{"formula": "MnCo2Al", "case": "(110) film, about 10 Å thick, with Zn for the outermost Al", "xc": "HSE06", "net magnetization [μB/atom]": 1.5}
{"formula": "Ti₂NbHfO₈(100) slab", "sg": "Cmmm", "case": "9.9 Å thin film", "xc": "PBEsol", "density of electronic states g(E) within roughly 0.2 eV on either side of the Fermi level [states/eV per atom]": 0.328, "spin polarization around the Fermi energy [%]": 34.18, "maximum spin magnetic moment on a single atom [μB]": 0.505}
{"formula": "Ni₅Fe", "sg": "Amm2", "case": "Pt substitutional on Fe (Pt_{Fe}), 1 out of 6", "xc": "PBEsol", "density of electronic states g(E) within roughly 0.4 eV on either side of the Fermi level [states/eV per atom]": 1.226, "spin polarization around the Fermi energy [%]": -60.95, "total spin magnetic moment of the cell [μB]": 32.62, "maximum spin magnetic moment on a single atom [μB]": 2.715}
{"formula": "Pd4Ag3", "sg": "I4/mmm", "case": "(001) surface, 14.0 Å film", "xc": "r²SCAN", "mean nearest-neighbour distance [Å]": 2.786, "height difference between the highest and lowest nuclei in the film [Å]": 11.93, "shortest interatomic distance d_min [Å]": 2.775}
{"formula": "NiPt5Al2", "sg": "I4/mmm", "xc": "PET-OMat-S (machine-learned potential)", "Debye temperature from elastic constants [K]": 314.9}
{"formula": "MgCaRb₂Sb₂", "sg": "P-4m2", "case": "neutral Rb-on-Ca antisite defect (Rb_{Ca}), 24 atoms per supercell", "xc": "r²SCAN", "total spin magnetic moment of the cell [μB]": 1, "maximum spin magnetic moment on a single atom [μB]": 0.150}
{"formula": "AlAg₃Cu₂Co₂", "sg": "P4mm", "xc": "LDA", "density of electronic states g(E) within roughly 0.4 eV on either side of the Fermi level [states/eV per atom]": 0.795, "maximum spin magnetic moment on a single atom [μB]": 1.578}
{"formula": "Bi₂FeZr₃Hf₃", "sg": "P31m", "case": "Na substitutional on Zr (Na_{Zr}), 1 out of 9", "xc": "r²SCAN+SOC", "remark": "doubtful: it includes the strain energy of another functional's geometry", "substitutional energy [eV]": 1.1}
{"formula": "Sn₅MgTe₆(010) slab", "sg": "C2/m", "case": "13.2 Å thin film", "xc": "HSE06", "valence band maximum below the vacuum level [eV]": 4.8}
{"formula": "Sc₂SbS(001) slab", "sg": "Pnma", "case": "13.1 Å thin film", "xc": "r²SCAN", "density of electronic states g(E) within roughly 0.2 eV on either side of the Fermi level [states/eV per atom]": 0.843}
{"formula": "TaGaO₄", "sg": "C2/m", "xc": "HSE03", "calculated Eg (direct) [eV]": 5.278}
{"formula": "PbClI(100) slab", "sg": "P4/nmm", "case": "7.1 Å thin film", "xc": "mBEEF", "remark": "doubtful: it includes the strain energy of another functional's geometry", "γ_surf [J/m^2]": 0.0}
{"formula": "Zr3NbO", "sg": "Pm-3m", "case": "S substituting for O, 1 in 8", "xc": "HSE06", "density of electronic states g(E) within roughly 0.4 eV on either side of the Fermi level [states/eV per atom]": 0.533}
{"formula": "TiZr₄Hf₃N₈", "sg": "R-3m", "case": "Cl substitutional on N (Cl_{N}) (next to 3 Hf and 3 Zr), 1 out of 16", "xc": "PBEsol", "substitutional energy [eV]": 4.8}
{"formula": "Nb6WPd", "sg": "I4/mmm", "case": "(100) surface, 11.4 Å film", "xc": "r²SCAN+rVV10", "density of electronic states g(E) within roughly 0.2 eV on either side of the Fermi level [states/eV per atom]": 0.991}
{"formula": "MnInI₃", "case": "(110)-oriented film, about 8 Å thick, orientation given in the ordered crystal's axes, with chlorine in place of the outermost iodine", "xc": "HSE06", "remark": "doubtful: the result may have an error that comes from the set-up or the analysis", "maximum spin magnetic moment on a single atom [μB]": 4.354}
{"formula": "In₃BiTe₆", "case": "neutral Te vacancy (V_{Te}) (site 4 of 6) in a sheet, 40-atom cell, chemical potentials of the pure elements", "xc": "HSE06", "remark": "doubtful: it includes the strain energy of another functional's geometry", "formation energy [eV]": 1.5}
{"formula": "FrGaP", "sg": "Immm", "xc": "r²SCAN+SOC", "calculated Eg [eV]": 0.0}
{"formula": "Ga₂Pd₅Mg", "sg": "I4/mmm", "case": "neutral Mg-on-Ga antisite defect (Mg_{Ga}), 32-atom cell, chemical potentials of the pure elements", "xc": "HSE06", "remark": "doubtful: it includes the strain energy of another functional's geometry", "formation energy [eV]": 0.0}
{"formula": "In₅AgAu₃(100) slab", "sg": "I-4m2", "case": "6.9 Å thin film", "xc": "PBEsol", "remark": "doubtful", "density of electronic states g(E) within roughly 0.2 eV on either side of the Fermi level [states/eV per atom]": 0.364}
{"formula": "AcSCl", "sg": "F-43m", "xc": "TASK", "calculated Eg [eV]": 5.4}
{"formula": "TiPd2Zn", "sg": "I4/mmm", "case": "V substituting for Ti, 1 in 8", "xc": "optPBE-vdW", "spin polarization around the Fermi energy [%]": 8.67, "total spin magnetic moment of the cell [μB]": 1.737, "maximum spin magnetic moment on a single atom [μB]": 1.739}
{"formula": "ZnPd₄Sc₂Y", "sg": "R-3m", "case": "Lu substitutional on Y (Lu_{Y}), 1 out of 4", "xc": "rev-vdW-DF2", "remark": "doubtful: it includes the strain energy of another functional's geometry", "substitutional energy [eV]": -0.1}
{"formula": "ZnAgAu₂(11-20) slab", "sg": "R-3m", "case": "13.1 Å thin film", "xc": "HSE06", "remark": "doubtful: it includes the strain energy of another functional's geometry", "γ_surf [J/m^2]": 0.9}
{"formula": "Ni₄Pt₂Co₃", "case": "(100)-oriented film, thickness t ≈ 11 Å (ordered-cell indices)", "xc": "HSE06", "work function φ [eV]": 4.4}
{"formula": "Zr2TiGeO8", "sg": "Cmm2", "case": "N substituting for O (site 1 of 4), 1 in 16", "xc": "MS1", "total spin magnetic moment of the cell [μB]": 1, "maximum spin magnetic moment on a single atom [μB]": 0.586}
{"formula": "UNa₂O₃(010) slab", "sg": "C2/m", "case": "10.2 Å thin film", "xc": "HISS", "valence band maximum below the vacuum level [eV]": 2.8}
{"formula": "AlAg₂Y₃(110) slab", "sg": "P4/mmm", "case": "7.5 Å thin film", "xc": "r²SCAN", "work function φ [eV]": 3.4}
{"formula": "Ir₃Nb", "sg": "P6₃/mmc", "xc": "HSE06", "calculated Eg [eV]": 0.0}
{"formula": "PdKCsH₄", "sg": "I-4m2", "case": "neutral H vacancy (V_{H}), 56 atoms per supercell", "xc": "HSE06", "calculated largest energy gap near the Fermi level [eV]": 1.705, "calculated highest occupied to lowest unoccupied eigenvalue gap [eV]": 1.657, "total spin magnetic moment of the cell [μB]": 1, "maximum spin magnetic moment on a single atom [μB]": 0.215}
{"formula": "Sr2ZnWO6", "sg": "I4/m", "case": "(100) surface, 8.3 Å film", "xc": "PBEsol", "γ_surf [J/m^2]": 1.2}
{"formula": "NbHfVC₃(11-20) slab", "sg": "P3m1", "case": "9.4 Å thin film", "xc": "HSE06", "density of electronic states g(E) within roughly 0.2 eV on either side of the Fermi level [states/eV per atom]": 0.303}